- excess Cs atom dissolved in porous OSG (SiCOH) at two methyl groups per three Si, charge state q = +1, arithmetic mean over cells: r2SCAN (remark: the glass is a bond-switching model; a saddle is unconfirmed) Bader charge of Cs at the transition state of migration 0.94 e, saddle-point net spin moment for migration 0.0 μB, closest-atom distance from Cs in the transition-state configuration for migration 2.91 Å, saddle-point strain energy of the amorphous network during migration 0.40 eV